First-principles data

crystal & space group & case & functional & remark & result & lab value \\
\hline
tetragonal Zr$_{4}$CoPd & P4/mcc, tetragonal & (101) surface, thickness t = 8.3 Å & optPBE-vdW & doubtful: it includes the strain energy of another functional's geometry & surface formation energy 1.80 J/m² & - \\
trigonal Ge$_{5}$Si & P31m, trigonal & - & HSEsol & - & theoretical widest DOS gap near the Fermi level E$_{F}$ 0.615 eV; theoretical E$_{gap}$ (HOMO-LUMO) 0.615 eV & - \\
rhombohedral Ti$_{2}$AlN & R3m, rhombohedral & neutral Ti vacancy defect (v$_{Ti}$) (site 2 of 2), 28-atom supercell & MS-B86bl & - & average DOS within approximately ±0.4 eV of the Fermi level 0.440 states/eV per atom & - \\
hexagonal Zr$_{3}$Ru$_{2}$NiGa$_{3}$ & P-62m, hexagonal & - & DFT-r2SCAN & - & average DOS within approximately ±0.2 eV of the Fermi level 0.619 states/eV per atom & - \\
cubic Pt$_{7}$In & Fm-3m, cubic & Ag replacing In (Ag$_{In}$), sublattice concentration 1/4 & DFT-HSE06 & doubtful & ΔE$_{sub}$ 1.72 eV & - \\
monoclinic Mn$_{3}$Fe$_{9}$CoNi$_{2}$ & Cm, monoclinic & - & DFT-r2SCAN & doubtful & formation energy per atom 0.07 eV per atom & - \\
orthorhombic Bi$_{2}$SiO$_{5}$ & Cmc2$_{1}$, orthorhombic & Ga replacing Si (Ga$_{Si}$), sublattice concentration 1/4 & DFT-HSE06 & - & theoretical widest DOS gap near the Fermi level E$_{F}$ 2.810 eV; theoretical E$_{gap}$ (HOMO-LUMO) 1.188 eV; net spin magnetic moment per cell 1 μ_B; highest spin moment of any atom 0.200 μ_B & - \\
tetragonal MnCo$_{2}$Al$_{3}$ & P4/mmm, tetragonal & (110) surface, thickness t = 8.0 Å & DFT (LDA) & - & net magnetic moment μ 0.41 μB per atom & - \\
tetragonal Ir$_{2}$PdZn$_{4}$ & I4/mmm, tetragonal & Ag replacing Pd (Ag$_{Pd}$), sublattice concentration 1/4 & HISS & - & average DOS within approximately ±0.4 eV of the Fermi level 0.174 states/eV per atom & - \\
rhombohedral Sc$_{2}$AsS & R-3m, rhombohedral & - & DFT-r2SCAN & - & average DOS within approximately ±0.4 eV of the Fermi level 0.393 states/eV per atom & - \\
SrCa6Mg2 & P4/mmm & neutral Ca vacancy (site 2 of 3), 36-atom cell, from the pure elements & DFT-PBEsol & - & E$_{form}$ 1.08 eV & - \\
orthorhombic Rb$_{2}$RhCo$_{2}$S$_{4}$ & Fmmm, orthorhombic & (110) surface, thickness t = 7.4 Å & r²SCAN+rVV10 & - & net magnetic moment μ 0.47 μB per atom & - \\
FeAl & Pm-3m & Ir substituting for Fe, 1 in 16 & DFT (LDA) & doubtful: it includes the strain energy of another functional's geometry & ΔE$_{sub}$ 0.49 eV & - \\
NiAs-type NiPo & - & neutral Po vacancy defect (v$_{Po}$), 32-atom supercell & DFT (LDA) & - & average DOS within approximately ±0.4 eV of the Fermi level 0.740 states/eV per atom & - \\
Ca4LaSe5 & I4/mmm & neutral Se vacancy (next to 2 Ca and 4 La), 30-atom cell, from the pure elements & DFT-PBEsol & - & E$_{form}$ 4.85 eV & - \\
monoclinic LiAlP$_{2}$S$_{6}$ & C2/c, monoclinic & - & r²SCAN+D3(BJ) & - & mean atomic volume 20.1 Å³ per atom & - \\
trigonal CoAg & P-3m1, trigonal & - & DFT (LDA) & - & average DOS within approximately ±0.4 eV of the Fermi level 0.868 states/eV per atom; electron spin polarization in an energy window around E$_{F}$ -55.35 %; highest spin moment of any atom 1.667 μ_B & - \\
Cd3Hg2SeTe4 & R3m & (11-20) surface, 4.5 Å film & DFT-HSE06 & - & theoretical band gap 2.38 eV & - \\
orthorhombic GeS$_{2}$ & Fdd2, orthorhombic & B replacing Ge (B$_{Ge}$) (site 1 of 2), sublattice concentration 1/12 & DFT-PBEsol & - & net spin magnetic moment per cell 1 μ_B; highest spin moment of any atom 0.155 μ_B & - \\
monoclinic InGa$_{2}$As$_{3}$ & C2, monoclinic & - & DFT-HSE06 & - & theoretical direct band gap 0.873 eV & - \\
orthorhombic CaMg$_{5}$Pt$_{6}$ & Cmmm, orthorhombic & - & DFT-PBEsol & - & bulk elastic modulus 125 GPa & - \\
chalcopyrite ZnSiP$_{2}$ & I-42d, tetragonal & - & DFT-HSE06 & - & theoretical widest DOS gap near the Fermi level E$_{F}$ 2.007 eV; theoretical E$_{gap}$ (HOMO-LUMO) 2.007 eV & band gap = 2.13 eV (77 K, pseudodirect or indirect, weak, E perpendicular to c, possibly defect-related, absorption) \\
YPdNiIn & F-43m & - & MACE-MPA-0 (machine-learned potential) & - & bulk elastic modulus 95 GPa & - \\
tetragonal TiTa$_{2}$Mo$_{3}$ & P4/mmm, tetragonal & neutral Ti vacancy defect (v$_{Ti}$), 24-atom supercell & DFT-r2SCAN & - & average DOS within approximately ±0.4 eV of the Fermi level 1.032 states/eV per atom & - \\